Relaxed structures from a DFT study of the aqueous cleavage of the Ge-O bond of Ge(OGeH3)2(OH)-OGeH3 (a cluster model of GeO2) by HCl; 3 further explicit waters, its parts already together

They can include metastable forms and fragments. Learned potentials proposed many of the starting structures.

The reactants' complex (1 Cl, 4 Ge, 17 H and 7 O atoms, singlet), relaxed in B3LYP-D4 in a continuum of water:
29
pbc="F F F"
O -0.364 -2.338 -0.16
Ge -0.689 -0.765 0.57
O -1.316 -1.14 2.163
Ge -1.665 -0.072 3.607
O 0.788 0.232 0.684
Ge 2.136 0.104 1.936
O -1.817 0.142 -0.449
Ge -2.879 1.577 -0.014
Cl 0.558 -2.521 -3.134
O -0.57 0.412 -2.887
O 1.524 1.122 -1.63
O 3.043 -0.803 -2.38
H -0.064 -2.31 -1.104
H -3.148 -0.309 3.923
H -0.734 -0.579 4.716
H -1.368 1.377 3.198
H 2.427 -1.39 2.125
H 3.283 0.874 1.276
H 1.603 0.771 3.21
H -3.661 1.824 -1.307
H -1.941 2.735 0.356
H -3.762 1.137 1.161
H -0.302 -0.513 -3.1
H 0.673 0.918 -2.194
H -1.152 0.314 -2.094
H 2.207 0.419 -1.941
H 1.266 0.84 -0.685
H 2.337 -1.429 -2.683
H 3.586 -0.627 -3.165

The products' complex (1 Cl, 4 Ge, 17 H and 7 O atoms, singlet), relaxed in B3LYP-D4 in a continuum of water:
29
pbc="F F F"
O -2.166 -0.158 -2.238
Ge -0.846 -1.13 -1.61
O 0.618 -0.18 -1.346
Ge 2.333 -0.371 -1.983
O -1.3 -1.913 -0.099
Ge -0.246 -2.945 1.004
O 0.508 1.107 1.053
Ge 1.791 0.613 2.258
Cl -0.453 -2.637 -3.126
O -0.407 3.374 -0.161
O -2.084 0.292 1.578
O -2.718 1.869 -0.613
H -2.371 0.636 -1.652
H 2.243 -0.311 -3.513
H 2.848 -1.721 -1.469
H 3.048 0.833 -1.365
H -0.885 -2.748 2.381
H 1.183 -2.397 0.908
H -0.367 -4.382 0.478
H 2.192 1.92 2.955
H 2.941 -0.021 1.464
H 1.135 -0.382 3.229
H 0.582 0.598 0.208
H 0.018 2.626 0.327
H 0.169 3.531 -0.925
H -1.156 0.624 1.519
H -2.032 -0.552 1.086
H -1.941 2.474 -0.572
H -2.638 1.349 0.223

An intermediate (1 Cl, 4 Ge, 17 H and 7 O atoms, singlet), relaxed in B3LYP-D4 in a continuum of water:
29
pbc="F F F"
O -0.839 -0.548 2.077
Ge -0.91 -0.515 0.274
O -1.002 -2.033 -0.635
Ge -2.02 -2.433 -2.092
O 1.05 -0.833 0.311
Ge 1.937 -2.322 -0.352
O -0.664 1.036 -0.57
Ge 0.509 1.326 -1.947
Cl -3.244 -0.193 0.346
O 0.37 1.843 2.949
O 2.481 0.989 1.488
O -1.001 3.256 0.988
H -1.739 -0.489 2.437
H -1.129 -3.406 -2.878
H -2.294 -1.134 -2.863
H -3.309 -3.103 -1.593
H 3.394 -2.009 0.013
H 1.691 -2.35 -1.86
H 1.377 -3.53 0.402
H 1.851 1.758 -1.339
H -0.162 2.459 -2.735
H 0.616 0.025 -2.75
H 2.708 1.653 0.819
H -0.064 0.977 2.786
H -0.118 2.45 2.344
H 1.635 -0.135 0.762
H 1.778 1.412 2.051
H -0.96 2.471 0.388
H -1.943 3.377 1.181

An intermediate (1 Cl, 4 Ge, 17 H and 7 O atoms, singlet), relaxed in B3LYP-D4 in a continuum of water:
29
pbc="F F F"
O 1.64 -1.531 0.551
Ge -0.024 -0.847 0.681
O -0.63 -0.3 2.254
Ge -2.298 -0.492 2.959
O -0.955 -0.528 -0.806
Ge -1.764 1.061 -1.229
O 0.831 0.94 0.553
Ge 0.844 2.25 1.867
Cl -0.928 -3.017 0.871
O 2.178 1.401 -1.618
O 2.487 -1.237 -2.12
O -0.066 -1.838 -3.032
H 2.312 -1.41 -1.169
H -2.493 0.807 3.754
H -2.279 -1.731 3.866
H -3.299 -0.627 1.802
H -2.94 0.622 -2.111
H -0.75 1.918 -1.999
H -2.217 1.716 0.082
H -0.609 2.668 2.085
H 1.693 3.347 1.21
H 1.513 1.627 3.094
H 1.603 -2.494 0.673
H 1.566 1.791 -2.261
H 2.326 0.467 -1.929
H 1.363 1.148 -0.287
H 1.643 -1.507 -2.552
H -0.293 -2.778 -2.966
H -0.455 -1.423 -2.223

A reactant or product on its own (1 Cl, 3 Ge, 7 H and 3 O atoms, singlet), relaxed in B3LYP-D4 in a continuum of water:
14
pbc="F F F"
O -0.645 2.77 -1.214
Ge -0.055 1.144 -0.834
Cl 1.213 0.432 -2.462
O 0.919 1.364 0.6
Ge 1.604 0.15 1.792
O -1.401 0.037 -0.649
Ge -1.419 -1.783 -0.4
H -1.206 2.793 -2.007
H 0.419 -0.644 2.359
H 2.285 1.048 2.83
H 2.589 -0.735 1.016
H -2.189 -1.988 0.91
H -2.155 -2.344 -1.623
H 0.043 -2.244 -0.317
